{"formula": "Zr(NEtMe)4 adsorbed on Ge(100)-(2×1), with one Cl on each dimer atom", "case": "0.39 intact molecules per nm²", "xc": "rev-vdW-DF2//r2SCAN+rVV10", "remark": "not checked against measurements; the gap nearly closes, so it's sensitive to the cell and method; at best metastable, as a reacted form is lower in r2SCAN+rVV10", "adsorbate binding energy E_b (more negative = stronger binding) [eV]": -0.71}
{"formula": "aluminum nitride", "case": "Mg_Al–Be_Al, charge 0, spin 1, about C1 symmetry, nucleus: N with 3 Al at 1.88 to 1.89 Å, with the most spin", "xc": "PBEsol on HSE06 geometries", "isotropic part of the nitrogen-14 hyperfine tensor [MHz]": 7.50, "nitrogen-14 anisotropic hyperfine parameter (A∥ − a)/2 [MHz]": 13.9, "¹⁴N nuclear quadrupole coupling constant [MHz]": 4.52, "net spin within the atom's Voronoi cell [electrons]": 0.606}
{"formula": "yttrium adatom on titanium (0001)", "xc": "PBEsol", "remark": "the same calculation in r2SCAN+rVV10 missed its lab check on barriers; the program warned about an electronic state", "minimum activation energy for surface diffusion by hopping [eV]": 0.072}
{"formula": "the reaction MoF6* + B* → MoF5* + BF* on Mo(110) precovered with 23.2 B per nm²", "case": "1.12 nm² cell", "xc": "optB88-vdW//rev-vdW-DF2", "remark": "the same calculation in rev-vdW-DF2 missed its lab check on clean surfaces' barriers; the path's real top is probably higher; only an estimate, as no saddle converged", "transition-state energy relative to the separately adsorbed reactants [eV]": 0.28}
{"formula": "Si2CN4", "sg": "Aea2", "case": "Pb on C's site", "xc": "HSE06", "remark": "this charge state isn't settled", "nearest-neighbour Pb–N distance, charge state +2 [Å]": 2.21, "magnitude of the Pb displacement from its lattice site for defect charge +2 [Å]": 2.09}
{"formula": "monoclinic zirconia", "sg": "No. 14", "case": "O_i–Si_Zr, charge +1, at a 3-fold site of O, C1 symmetry, atom: the defect's O, with 1 O, 1 Si and 1 Zr as neighbours", "xc": "r2SCAN", "Einstein wavenumber ν̃_E in the stiffest direction with the remaining atoms held fixed [cm-1]": 781, "single-atom vibrational frequency along the axis of intermediate stiffness with all other atoms frozen [cm-1]": 497, "ν̃_E (softest axis, all other atoms fixed) [cm-1]": 268}
{"formula": "amorphous multicomponent oxide with In, Ga and Zn cations in a mole ratio of 1:2:1", "case": "O atom (bonded to 1 In and 2 Ga at 1.86 to 2.18 Å), non-defective cell, melt-quench realization 5", "xc": "r2SCAN with semicore states", "remark": "such values missed their lab check; a learned potential made the glass", "C_Q(¹⁷O) [MHz]": 5.57}
{"formula": "corundum (alumina)", "case": "N_O–Mg_Al, charge state +3, C1 symmetry", "xc": "RPBE at r2SCAN's lattice", "⟨d(N–O)⟩ over 2 O neighbors of the defect N [Å]": 1.375}
{"formula": "a bilayer of ZrSSe (S-Zr-Se from the bottom) on HfSe2 in AbC AcB stacking", "case": "sites lettered from the bottom, anions in capitals, strained to a common lattice", "xc": "optB86b-vdW", "remark": "not checked against measurements", "valence band maximum with respect to the top-surface vacuum level [eV]": -5.602, "CB edge position vs. top vacuum level [eV]": -5.339}
{"formula": "beta-gallium oxide", "case": "V_Ga–Zr_Ga, Ga sites with 4 O at avg. 1.84 Å and 6 O at avg. 2.00 Å, spin moment 1 μB for charge -1 and 0 μB for charge -2, metastable state at charges -1 and -2", "xc": "HISS", "remark": "one charge is never the lowest (negative U); the host also self-traps holes; such values missed their lab check", "spectral width of the emission at T = 0 K (h⁺ capture, initial q = -2) [eV]": 0.60}
{"formula": "gallium arsenide", "sg": "No. 216", "case": "Ge_Ga at the Ga core of the 30° Shockley partial dislocation, Burgers vector 1/6⟨112⟩, line along ⟨110⟩, glide plane (111), core structure: glide set, with its core atoms paired along the line, one defect per 16.0 Å of line", "xc": "r2SCAN", "remark": "this method missed its lab check in Si; includes the potential of a charged line, which depends on the cell", "binding energy to the dislocation (positive = attractive) at a Fermi level 0.18 eV above the VBM [eV]": 0.76, "binding energy to the dislocation (positive = attractive) at a Fermi level 0.88 eV above the VBM [eV]": 0.76}
{"formula": "zinc oxide", "case": "Cr_Zn defect, defect conc. 1E20/cm3, q = +1, 3 unpaired e⁻, excl. free-carrier scattering", "xc": "HSE06 (partly with r2SCAN force constants) + T-matrix and Boltzmann transport", "remark": "the same calculation in r2SCAN missed its lab check on dopants that give free carriers; the defect's scattering is probably a little low; leaves out scattering by the defect's spin or reorientation", "average phonon-defect scattering rate at 1.5 THz due to force-constant changes only [ns⁻¹]": 9.0, "average phonon-defect scattering rate at 2 THz due to force-constant changes only [ns⁻¹]": 32, "average phonon-defect scattering rate at 3 THz due to force-constant changes only [ns⁻¹]": 31, "average phonon-defect scattering rate at 4 THz due to force-constant changes only [ns⁻¹]": 17}